TiWAl6 in C2/m, +1% [100] uniaxial strain, lateral dimensions fixed / EAM (force field) (remark: doubtful: it relaxed to a cell whose proportions differ from the given one's by over 8%) / strain energy: 0.536 meV per atom / applied uniaxial stress (σ > 0 for tension): 0.979 GPa
ScGaAl2O6 in P-3m1, +3% [0001] uniaxial strain, lateral dimensions fixed / DFT-r2SCAN / strain energy: 9.150 meV per atom / applied uniaxial stress (σ > 0 for tension): 10.06 GPa
Co4P4Se3S in R3, +2% biaxial strain in the (11-20) plane / DFT-PBEsol / strain energy: 11.62 meV per atom / average in-plane stress (tensile positive): 6.702 GPa
Cu4Ag2Al9 in C2/m, uniaxial [010] strain of +1.5% / EAM (force field) / strain energy: 1.086 meV per atom / applied uniaxial stress (σ > 0 for tension): 1.440 GPa
211 MAX phase Nb2AlC, uniaxial [11-20] strain of +3.6% / PET-MAD-S 1.6 (machine-learned potential) / strain energy: 13.65 meV per atom / applied uniaxial stress (σ > 0 for tension): 8.060 GPa
Mg2CdZn2Se5 in I-4m2, +3.6% uniaxial strain along [100], other dimensions held / PET-MAD-S 1.6 (machine-learned potential) / strain energy: 8.469 meV per atom / applied uniaxial stress (σ > 0 for tension): 2.940 GPa
Cu2TiSeTe2 in Cmc21, uniaxial [010] strain of -1% / BEEF-vdW (remark: doubtful: the cells may be in different spin or electronic states, so their differences needn't come from the stated change) / strain energy: 1.955 meV per atom / applied uniaxial stress (σ > 0 for tension): -0.254 GPa
NaBrF2 in R-3m, (0001)-plane biaxial strain: -1.2% / WC / strain energy: 0.611 meV per atom / average in-plane stress (tensile positive): -0.461 GPa